compound; space group; theory; remark; MnGa12–MnZn12 mixing energy (Im-3 endmembers as reference) [meV atom⁻¹]
GaMnZn11; Cm, No. 8; r2SCAN meta-GGA; doubtful: the cell and its end members may not have kept one structure; -11.57